Computed values

| formula | functional | remark | Griffith work of fracture of the perfect crystal on the boundary planes [J m⁻²] |
|---|---|---|---|
| the Σ81 (778)[1-10] symmetric tilt grain boundary in bcc Ta | DFT-r2SCAN | not checked against measurements | 5.94 |
| Σ59 (553)[1-10] symmetric tilt grain boundary in diamond-cubic Si | DFT-r2SCAN | not checked against measurements | 3.35 |
| HfN (B1) Σ3(110)/(114)[11̄0] ATGB | DFT-r2SCAN | not checked against measurements | 4.82 |